Calculated properties

PBEsol run on ordered Cd0.5Hg0.5Se0.5Te0.5 (space group R3m), +0.5% axial strain in the [0001] direction finished: average Poisson strain = -0.152 %
PBEsol run on CaCoNiP2 (space group I-4m2), +3.6% uniaxial strain along [001] finished: average Poisson strain = -0.810 %
r2SCAN run on ZrVC2 (space group C2/m), +1.6% axial strain in the [100] direction finished: average Poisson strain = -0.496 %
PBEsol run on ScTiC2 (space group R-3m), +1% axial strain in the [0001] direction finished: average Poisson strain = -0.290 %
PBEsol run on MnFe6Pt (space group P4/mmm), +0.5% uniaxial strain along [110] finished: average Poisson strain = -0.175 %
PBEsol run on ordered HfSn0.25Ge0.25Si0.5O4 (space group P-4m2), -0.8% axial strain in the [001] direction finished: average Poisson strain = 0.254 %
r2SCAN run on PtGe3Se3Te (space group P4/mmm), -2% axial strain in the [110] direction finished: average Poisson strain = 0.648 %
r2SCAN run on Li2MnN2 (space group P-3m1), +1.5% uniaxial strain along [1-100] finished: average Poisson strain = -0.386 %
PBE run on hexagonal close-packed zirconium, +1% axial strain in the [0001] direction finished: average Poisson strain = -0.327 %
PBE+D3(BJ) run on 1T-tin diselenide (space group P-3m1), +2% axial strain in the [1-100] direction finished: average Poisson strain = -0.688 %
PBEsol run on CaPbTi2O6 (space group P4mm), -1.2% uniaxial strain along [110] finished: average Poisson strain = 0.702 %
PBE run on Cr2CN (space group P-6m2), -1.5% uniaxial strain along [0001] finished: average Poisson strain = 0.381 %
r2SCAN run on ordered In0.5Ga0.5AlO3 (space group R3), +1% axial strain in the [0001] direction finished: average Poisson strain = -0.204 %
PBEsol run on β-tridymite silica (space group P63/mmc), -3% axial strain in the [1-100] direction finished: average Poisson strain = 0.999 %
PBEsol run on HfWTi3C5 (space group R3m), +1% uniaxial strain along [0001] finished: average Poisson strain = -0.231 %
PBEsol run on Ba4ScSbTa2O12 (space group P4/mmm), -2% axial strain in the [110] direction finished: average Poisson strain = 0.467 %
PBE run on Pb2SnTiO6 (space group R3m), -1.6% axial strain in the [0001] direction finished: average Poisson strain = 0.316 %
PBEsol run on ordered Sn0.2Si0.3Ge0.5 (space group I-4m2), -2.4% axial strain in the [110] direction finished: average Poisson strain = 0.730 %
PBE run on LaCeBr6 (space group P-6), +3% axial strain in the [0001] direction finished: average Poisson strain = -1.603 %
PBE run on InGaCuO4 (space group R3m), +0.75% uniaxial strain along [11-20] finished: average Poisson strain = -0.303 %
PBEsol run on ordered Sc0.6In0.2Ga0.2N (space group I4mm), -0.5% axial strain in the [001] direction finished: average Poisson strain = 0.155 %
PBEsol run on Nb2Si3C5 (space group R3m), -2% axial strain in the [0001] direction finished: average Poisson strain = 0.467 %
r2SCAN run on ordered InP0.2As0.8 (space group I-4m2), +3% axial strain in the [110] direction finished: average Poisson strain = -1.014 %
PBE run on ScSnSe2I (space group I-4m2), +2% axial strain in the [001] direction finished: average Poisson strain = -0.581 %
PBEsol run on calcite-type manganese carbonate, +1% axial strain in the [11-20] direction finished: average Poisson strain = -0.361 %
rev-vdW-DF2 run on hexagonal boron nitride, +1.2% axial strain in the [11-20] direction finished: average Poisson strain = -0.106 %
PBEsol run on Hf2ZrCN2 (space group P-3m1), +3% uniaxial strain along [0001] finished: average Poisson strain = -0.744 %
PBE+D3(BJ) run on ordered GaSe0.5S0.5 (space group P-6m2), -1% axial strain in the [1-100] direction finished: average Poisson strain = 0.229 %
PBEsol run on hcp Ni (space group P63/mmc), +1.6% uniaxial strain along [1-100] finished: average Poisson strain = -0.463 %
PBE run on ordered Sn0.2Si0.8C (space group R3m), -0.8% axial strain in the [0001] direction finished: average Poisson strain = 0.090 %
r2SCAN run on AlB2-type niobium diboride (space group P6/mmm), +1.5% axial strain in the [1-100] direction finished: average Poisson strain = -0.339 %
PBEsol run on α-cobalt (space group P63/mmc), +1% axial strain in the [0001] direction finished: average Poisson strain = -0.206 %